Calculated properties

monoclinic Ti3Re23Si3 (space group Cm, no. 8) by r2SCAN -> magnetization M 0.00 Bohr magnetons per atom
rhombohedral SrZnPbAs2 (space group R-3m, no. 166) by rev-vdW-DF2 -> exfoliation energy per unit area 24.0 meV/Å²